r2SCAN+U gives Mg30NbVO32 (P4/mmm) a net magnetic moment of 0.0 μB per atom.